## Mg2AgAlTe4 (I-42m, No. 121), Cd_{Al} defect, on 1 of 5 sublattice sites
SCAN+rVV10 results
remark: doubtful: it includes the strain energy of another functional's geometry
energy of substitution: 1.31 eV

## ordered Hf0.25Zr0.75P (Pm-3m, No. 221), As_{P} defect (next to 2 Hf and 4 Zr), on 1 of 16 sublattice sites
DFT-PBEsol results
energy of substitution: 0.57 eV

## θ-TaN, Ga_{Ta} defect, on 1 of 18 sublattice sites
DFT-PBEsol results
energy of substitution: 4.23 eV

## Co2Al5 (P6_3/mmc, No. 194), Ni_{Co} defect (6-fold site), on 1 of 8 sublattice sites
PET-OMat-S (machine-learned potential) results
energy of substitution: -0.06 eV

## Ag3PSe4 (Pmn21), Sb substituting for Se (site 1 of 3), 1 in 16
vdW-DF-cx results
remark: doubtful: it includes the strain energy of another functional's geometry
energy of substitution: 0.93 eV

## D03 Fe3Ga, Mn_{Ga} defect, on 1 of 8 sublattice sites
DFT (LDA) results
remark: doubtful: it includes the strain energy of another functional's geometry
energy of substitution: 1.50 eV

## Y2CoNiB2N2 (P-4m2, No. 115), Cd_{Co} defect, on 1 of 4 sublattice sites
MACE-MPA-0 (machine-learned potential) results
energy of substitution: 2.65 eV

## KB6 (Pm-3m, No. 221), Se_{B} defect, on 1 of 24 sublattice sites
PET-OMat-S (machine-learned potential) results
energy of substitution: 0.11 eV

## AgBC4N4 (P-43m, No. 215), Au_{Ag} defect, on 1 of 4 sublattice sites
optB88-vdW results
remark: doubtful: it includes the strain energy of another functional's geometry
energy of substitution: 0.93 eV

## ordered Cd0.5Hg0.5Te (I-42d, No. 122), Pb_{Cd} defect, on 1 of 8 sublattice sites
MACE-MPA-0 (machine-learned potential) results
energy of substitution: 0.79 eV

## VRh3 (Pm-3m, No. 221), Sb_{V} defect, on 1 of 8 sublattice sites
DFT-PBEsol results
energy of substitution: 0.52 eV

## CaLa2Se4 (I-42d, No. 122), I_{Se} defect, on 1 of 16 sublattice sites
DFT-HSE06 results
remark: doubtful: it includes the strain energy of another functional's geometry
energy of substitution: 2.13 eV

## Ni3AgAl4 (P4/mmm, No. 123), Co_{Ni} defect (site 1 of 2), on 1 of 12 sublattice sites
DFT (LDA) results
remark: doubtful: it includes the strain energy of another functional's geometry
energy of substitution: 0.14 eV

## Sc4Pt3Ag (R-3m, No. 166), W_{Sc} defect (8-fold site), on 1 of 16 sublattice sites
DFT-HSE06 results
energy of substitution: 3.71 eV

## MoP (P3m1), Ca substituting for Mo, 1 in 18
r2SCAN+SOC results
remark: doubtful: it includes the strain energy of another functional's geometry
energy of substitution: 1.54 eV

## A15 Cr, Al_{Cr} defect (12-fold site), on 1 of 32 sublattice sites
DFT-HSE06 results
energy of substitution: 0.15 eV

## Ti3Pt (Pm-3n, No. 223), Ag_{Pt} defect, on 1 of 8 sublattice sites
r2SCAN+rVV10 results
energy of substitution: 2.80 eV

## 1T-VSe2, Br_{Se} defect, on 1 of 18 sublattice sites
rVV10 results
energy of substitution: -0.77 eV

## Ba5Sn2Bi (Fmmm), Pb substituting for Bi, 1 in 4
GAM results
remark: doubtful: it includes the strain energy of another functional's geometry
energy of substitution: 1.00 eV

## ordered PbS0.6Se0.4 (C2/m, No. 12), P_{S} defect (site 1 of 2), on 1 of 9 sublattice sites
DFT-r2SCAN results
remark: doubtful: it includes the strain energy of another functional's geometry
energy of substitution: 2.03 eV

## Y4SiPTe2 (P2/m, No. 10), Sn_{Si} defect, on 1 of 4 sublattice sites
SevenNet-l3i5 (machine-learned potential) results
energy of substitution: 0.33 eV

## ordered AlAs0.6Sb0.4 (Cm, No. 8), Te_{As} defect (site 1 of 2), on 1 of 15 sublattice sites
LAK results
remark: doubtful: it includes the strain energy of another functional's geometry
energy of substitution: 1.53 eV

## ScAg5 (P4/mmm, No. 123), Cd_{Ag} defect (next to 10 Ag), on 1 of 20 sublattice sites
DFT-r2SCAN results
energy of substitution: -0.29 eV

## ZnTe, Be_{Zn} defect, on 1 of 16 sublattice sites
PET-OMat-S (machine-learned potential) results
energy of substitution: 0.29 eV

## LuAlB2O6 (R-3, No. 148), Sn_{Al} defect, on 1 of 4 sublattice sites
PET-OMat-S (machine-learned potential) results
energy of substitution: 4.93 eV

## stannite-type Cu2ZnGeTe4, Ta_{Cu} defect, on 1 of 8 sublattice sites
DFT-r2SCAN results
energy of substitution: 2.09 eV

## SnSTe (R3m, No. 160), Pb_{Sn} defect (3-fold site), on 1 of 8 sublattice sites
SCAN results
remark: doubtful: it includes the strain energy of another functional's geometry
energy of substitution: 0.08 eV

## SrYCuS3 (Cmcm, No. 63), Sc_{Y} defect, on 1 of 6 sublattice sites
DFT-PBEsol results
energy of substitution: 0.48 eV

## Ag2ZnSnS4 (I-42m), Pb substituting for Ag, 1 in 8
DFT-r2SCAN results
energy of substitution: 0.77 eV

## FeCo2InN (P2/m, No. 10), Cr_{Co} defect, on 1 of 12 sublattice sites
MACE-MPA-0 (machine-learned potential) results
energy of substitution: -0.08 eV

## cubic perovskite BaNbO3 (Pm-3m, No. 221), As_{Nb} defect, on 1 of 7 sublattice sites
r2SCAN+D3(BJ)-ATM+SOC results
remark: doubtful: it includes the strain energy of another functional's geometry
energy of substitution: 4.99 eV

## ilmenite-type LiNbO3 (R-3, No. 148), Se_{O} defect, on 1 of 24 sublattice sites
DFT-r2SCAN results
energy of substitution: 4.44 eV